Simulation summary

crystal; symmetry; system; method; remark; result
surface reaction Ir(C2H5)F5* + H* ⟶ IrF5* + C2H6* on the Ir(111) slab; -; -; r²SCAN+rVV10//rev-vdW-DF2; "the same calculation in rev-vdW-DF2 missed its lab check; the saddle is only one stage's, and another may be higher; DFT didn't follow the whole path; further bonds break past the saddle"; activation energy relative to the separately adsorbed reactants 1.25 eV
second intermediate in the aqueous cleavage of the Si-O bond of SiF3-OSi(NH2)3 (a cluster model of silicon oxynitride) by water (helped by H3PO4); -; "3 further explicit waters, etchant at 1 mol/L, associative path; at this point: adduct"; B3LYP-D4/C-PCM; -; interatomic distance r(Si-O) for the bond to the departing group 1.748 Å
RhIn3; P4_2/mnm, no. 136; r2SCAN structure; HSE06 + Boltzmann transport with a constant relaxation time; "the same calculation in r2SCAN missed its lab check on Hall coefficients for a constant mean free path; a component's sign depends on the scattering that is assumed"; "initial slope dρ_H/dB of the ordinary Hall resistivity for B ∥ a at 295 K (negative if electron-like) -3.10 ×10⁻¹⁰ m³/C; weak-field ordinary Hall constant at 295 K for a c-axis field (positive if hole-like) -19.1 ×10⁻¹⁰ m³/C; directionally averaged low-field Hall coefficient R_0 at T = 295 K -8.44 ×10⁻¹⁰ m³/C"
the gas-phase dissociative electron attachment e⁻ + RuMe(CO) → Ru(CO)⁻ + CH3; -; -; r²SCAN-D4//ωB97X-D3(BJ); not checked against measurements; 0 K thermochemical threshold energy 1.06 eV
H-terminated Si(001)-(2×1) apart from the reaction site, with one subsurface Sb atom directly below the reaction site; -; reaction Si2H6(g) → SiH3* + SiH3* (dissociative adsorption) at the two atoms of one dimer (bare Si and bare Si), 2.36 nm² cell; RPBE//r²SCAN+rVV10; "r2SCAN+rVV10 missed its lab check on barriers; a lower path may exist"; "energy barrier measured from the adsorbed state 1.13 eV; transition state energy with respect to the isolated reactants 1.50 eV; barrier for the reverse reaction 2.52 eV; E_a,overall (largest energy increase from any state to a later one) 1.50 eV"
surface step SiCl3F(ads) → SiCl2F(ads) + Cl(ads) on CsCl-structured RuSi(110) with mixed Ru/Si termination; -; -; rev-vdW-DF2; not checked against measurements; ΔE_r (each adsorbed species calculated separately) -1.00 eV
Al; Fm-3m; jump of one solute Mg atom into a neighboring Al vacancy, 2.83 Å jump with fractional vector 0, 0.5, 0.5; PBEsol; not checked against measurements; migration energy E_m 0.45 eV
orthorhombic-phase (100) Hf0.5Zr0.5O2 on top of a-Al2O3; -; "Zr atom (bonded to 7 O at 2.04 to 2.29 Å; 6.4 Å into the orthorhombic Hf0.5Zr0.5O2 from the interface) in a stack"; HSE06 ΔSCF; "atoms' shifts narrowly missed their lab check; one small model of the interface; the alloy is an ordered stand-in"; ΔE_B(Zr 3d) relative to the average in the orthorhombic Hf0.5Zr0.5O2 interior -0.10 eV
zinc blende GaN doped with 4.17% Er on the cation sites; -; stress-free, one quasi-random Ga46Er2N48 cell; r²SCAN+rVV10; -; "ECN(Ga) 4.0; mean bond length around Ga 1.948 Å; ECN(Er) 4.0; mean bond length around Er 2.171 Å; ECN(N) 3.9; mean bond length around N 1.952 Å"
gaseous SiH(OEt); -; name: ethoxohydridosilicon; ωB97M-V//ωB97X-D3(BJ); -; "Si 3p component of the MO emptied upon vertical ionization 48 %; Si 3s component of the MO emptied upon vertical ionization 25 %; H 1s component of the MO emptied upon vertical ionization 19 %; RMS radius of the orbital vacated by vertical ionization 1.6 Å"
adsorbate-free Si(001)-(2x1); -; "band of the antisymmetric Si-C stretch of C bonded to four Si (mixed with the motion of the slab's own bonds; twist of SiH2 bonded to C and Si; one mode per cell) at the reacting site after the step Si2H6(g) → Si2H5* + H* (at the two atoms of one dimer (bare Si and bare C)), 2.4 nm² cell"; rev-vdW-DF2; "not checked against measurements; the product may have lower forms; less sure, as it couples to atoms that were held"; absolute IR intensity A per cell (E-field perpendicular to the surface) 0.0 km/mol
wurtzite ZnO with Mg on 25% of the cation sites, with the dopants filling adjacent basal planes in turn; -; stress-free, Zn36Mg12O48 cell, lowest unconstrained path found for polarization reversal in 48 formula units; LDA; not checked against measurements; polarisation switching barrier 61.4 meV per formula unit